Calculated properties

- (10-11)-oriented hexagonal zirconium monoxide surface, O-terminated, with Zr beneath: DFT (r2SCAN) work function Φ 3.14 eV
- Ti5NbPt2 (P-4m2), (001) surface, ending in half a plane of Ti over Ti2Pt: DFT (r2SCAN) work function Φ 3.78 eV
- TiAu2Zn (Fm-3m), (111) surface, ending in Zn over Au: DFT (r2SCAN) work function Φ 4.53 eV
- (001)-oriented Ca4Ti4O11 surface (P1), terminated by 2 O, with 2 Ca beneath: DFT (r2SCAN) work function Φ 1.34 eV
- (001)-oriented La2CuAl7 surface (P4mm), terminated by a half-occupied layer of La, with Al, 2 Al and Cu beneath: DFT (r2SCAN) work function Φ 2.91 eV
- (001)-oriented ScCu2Si2 surface (I4/mmm), Si-terminated, with Sc beneath: DFT (r2SCAN) work function Φ 5.09 eV
- (10-11)-oriented La3TiSb5 surface (P6_3/mcm), TiSb2-terminated, with La beneath: r2SCAN+rVV10 work function Φ 4.34 eV
- (10-1)-oriented PdPtZn surface (Pm), Pd-terminated, with Pt beneath: DFT (r2SCAN) work function Φ 5.13 eV
- (0001)-oriented CaAgBi surface (P6_3mc), terminated by a half-occupied layer of Ca, with Bi beneath: r2SCAN+rVV10 work function Φ 2.81 eV
- ZnFeIrO6 (P-31c), (10-10) surface, ending in FeO2 (out of FeIrO4) over IrO2 (out of FeIrO4) and Zn2O4: DFT (r2SCAN) work function Φ 6.18 eV
- (001)-oriented La6SiSe2S3 surface (C2/m), Se-terminated, with La beneath: r2SCAN+rVV10 work function Φ 3.22 eV
- La2Rh2CuGe3 (Amm2), (001) surface, ending in Ge over 2 Rh, Ge and La: DFT (r2SCAN) work function Φ 4.64 eV
- (0001)-oriented CaIr3Si7 surface (R-3c), terminated by a half-occupied layer of Ca, with 3 Si beneath: DFT (r2SCAN) work function Φ 4.11 eV
- Sr3Ir4In4 (I-43m), (100) surface, ending in 3 Sr over 2 Ir: DFT (r2SCAN) work function Φ 2.55 eV
- (001)-oriented Pr3Tl5 surface (Cmcm), terminated by a half-occupied layer of Tl, with 2 Pr beneath: DFT (r2SCAN) work function Φ 3.17 eV
- (01-12)-oriented Hf5S8 surface (R-3m), Hf3S4-terminated, with Hf2S4 beneath: DFT (r2SCAN) work function Φ 3.67 eV